Formula; Space group; Case; Method; Remark; Result; expt.
titanium vanadium oxide (Ti₃VO₈); C2/m; point defect Va_O× (site 1 of 3), supercell of 36 atoms; GGA-PBEsol; doubtful; "electronic DOS in a window of about ±0.4 eV centered on the Fermi energy 0.371 states/eV per atom; spin polarisation in the vicinity of the Fermi level 76.17 %"; -
GaNbS₂Se₂; Pm; free-standing 2D crystal, 1 ML; r2SCAN+rVV10; doubtful; EA 5.4 eV; -
hafnium zirconium titanium nitride (HfZr₂TiN₄); P4/mmm; point defect Vac_Hf×, supercell of 32 atoms; GGA-PBE; -; electronic DOS in a window of about ±0.4 eV centered on the Fermi energy 0.375 states/eV per atom; -
Al2PAs; R3m; Mg substituting for Al (next to 3 As and 1 P), under +0.5% of biaxial strain in the (0001) plane ({111} on the underlying cubic axes), 1 in 14; MS2; doubtful: it includes the strain energy of another functional's geometry; substitution energy E_sub 1.4 eV; -
cadmium zinc oxide (CdZnO₂); Pmn2₁; (010) facet, 12.2 Å thick film; DFT-LDA; doubtful: it includes the strain energy of another functional's geometry; E_surf 2.4 J m-2; -
Ga₄AlPAs₄(100); I4̄m2; 8.0 Å thick film; PBE+D3; -; theoretical Eg (direct) 1.317 eV; -
Cd₃ZnS₂Se₂(010); Cm; 10.4 Å thick film; HSE06@PBE; -; theoretical Eg (direct) 2.271 eV; -
niobium platinum silicide (NbPt₂Si₃); Pmc2₁; point defect Nbᵢ×, pure-element reservoirs, 24-atom supercell; GGA-PBEsol; doubtful: it includes the strain energy of another functional's geometry; defect formation enthalpy ΔHf 2.9 eV; -
hafnium titanate; I4₁/a; -; HSE; doubtful: it includes the strain energy of another functional's geometry; mixing energy relative to HfO₂ and TiO₂ in the P42/nmc structure -68.19 meV/atom; -
boron nitride; -; free-standing 2D crystal; HSE; -; theoretical E_gap 5.6 eV; -
lanthanum rhodium arsenide (LaRh₂As₂); P4/nmm; (100) facet, 6.5 Å thick film; r²SCAN; -; electronic DOS in a window of about ±0.2 eV centered on the Fermi energy 0.602 states/eV per atom; -
titanium molybdenum selenide (TiMoSe₄); P6̄m2; substitutional vanadium impurity at the Mo site, substituted fraction x = 1/4; r2SCAN+rVV10; -; electronic DOS in a window of about ±0.4 eV centered on the Fermi energy 0.392 states/eV per atom; -
yttrium scandium indium nitride (YSc₂In₂N₅); R3m; -; WC; -; "theoretical largest energy gap near the Fermi level 1.188 eV; theoretical E_gap (HOMO-LUMO) 1.188 eV"; -
titanium tin selenide (TiSnSe₄); P3m1; point defect Cl_Se (site 3 of 4), substituted fraction x = 1/16; PBE+D3(BJ); doubtful; substitution energy E_sub -0.9 eV; -
Be2AlNi3; P-3m1; -; GGA-PBE; -; volume per atom 10 Å3/atom; -
titanium tantalum silicide (TiTaSi₄); Amm2; -; GGA-PBEsol; -; "cell length a 3.579 angstrom; lattice constant b 3.534 angstrom; c lattice constant 13.58 angstrom; D_calc 6.598 g/cc; ⟨dNN⟩ 2.507 angstrom; min. internuclear distance 2.414 angstrom"; -
BiSbSeS₂; R3m; -; PBE+D3(BJ); -; E_form -0.4 eV atom⁻¹; -
strontium hafnium titanium oxide (Sr₃HfTi₂O₉); Cmmm; point defect Bi_Ti, substituted fraction x = 1/4; GGA-PBEsol; -; "total magnetic moment per cell 0.985 μ_B; maximum site-projected spin moment 0.198 μ_B"; -
magnesium cadmium zinc oxide (MgCdZn₂O₄); Amm2; -; GGA-PBEsol; doubtful; "ε∞ (isotropic average) 5.096; polarization-averaged long-wavelength refractive index 2.257"; -
LiB₂C₄(010); Amm2; 7.9 Å thick film; PBEsol+D3; -; electronic DOS in a window of about ±0.2 eV centered on the Fermi energy 0.452 states/eV per atom; -
Ir₅CoAl₆ intermetallic; Cmmm; -; DFT-LDA; -; theoretical E_gap 0.0 eV; -
GeSiN₂O(001); P2₁; 9.6 Å thick film; GGA-PBEsol; -; theoretical E_gap 2.7 eV; -
CdI2-type H₂ZnO₂; -; -; PBE+D3(BJ); -; "cell length a 3.219 angstrom; c lattice constant 4.546 angstrom; D_calc 4.046 g/cc; ⟨dNN⟩ 1.203 angstrom; mean interatomic distance between zinc and its 6 nearest neighbouring atoms 2.127 angstrom"; a = 3.19, c = 4.645 Å (brucite type), density = 4 g/cm³ (CdI2 type (C6), high-pressure form, powder, synthesised above 120 kbar at 400 C)
PdZnAl₄ intermetallic; R3̄m; -; PET-MAD-S 1.6 (machine-learned potential); -; volume per atom 17 Å3/atom; -
magnesium cadmium oxide (MgCd₃O₄); Pm3̄m; -; GGA-PBE; -; volume per atom 13 Å3/atom; -
dipotassium sulfide(111); Fm3̄m; 17.2 Å thick film; GGA-PBE; -; EA 1.1 eV; -
bulk Janus 3R-MoSSe; -; -; SevenNet-l3i5+D3(BJ) (machine-learned potential); -; volume per atom 18 Å3/atom; -
rock-salt YSb; Fm-3m; (001) surface, 15.3 Å film; r2SCAN+rVV10; doubtful: it includes the strain energy of another functional's geometry; E_surf 0.7 J m-2; -
hafnium zirconium carbide (Hf₄ZrC₅); C2/m; (110) facet, 9.3 Å thick film; GGA-PBE; -; electronic DOS in a window of about ±0.2 eV centered on the Fermi energy 0.231 states/eV per atom; -
SiSSe; P3m1; -; PBE+D3(BJ); -; hole effective mass (harmonic mean over directions) 0.570 m0; -
YPtZn intermetallic; I4mm; (110) facet, 9.9 Å thick film; GGA-PBEsol; -; E_surf 1.0 J m-2; -
silver indium aluminum selenide (Ag₂InAlSe₄); I4̄; (100) facet, 12.0 Å thick film; MACE-MPA-0 (machine-learned potential); -; E_surf 0.5 J m-2; -